Simulation summary

With r2SCAN, we obtain for the (F_O + Sn_Hf) complex in baddeleyite-type HfO₂ (charge -1, on the O site with 3 Hf at 2.04 to 2.14 Å, atom: Sn with 6 O at 2.12 to 2.66 Å and 1 F at 2.38 Å, part of the defect) a Sn Bader charge q (ground state) of 1.55 e.

Calculations on Hf_Sn in tetragonal rutile SnO₂ (charge 0, atom: Sn with 6 O at 2.05 to 2.07 Å, 3.7 Å from the defect) with r2SCAN yield a Sn Bader charge q (ground state) of 2.58 e and a change in Sn Bader charge relative to the perfect crystal of 0.00 e.

With r2SCAN+rVV10, we obtain for Sn adatom on free-standing O-doped 1H-WS₂ monolayer (one upper-face S replaced by O) (binding site reached from above the sheet) a Bader effective charge of Sn, positive for electron loss of 0.42 e, a site-projected moment of Sn (Hirshfeld scheme) of 1.25 μ_B, a total magnetization of 2 μ_B and a distance of closest approach between Sn and O atoms of 2.29 Å.

With r2SCAN, we obtain for the (Sn_Si + Cuᵢ) complex in quartz (SiO₂) (No. 154) (charge +1, atom: Sn with 4 O at 1.89 to 1.99 Å, part of the defect) a Sn Bader charge q (ground state) of 2.54 e.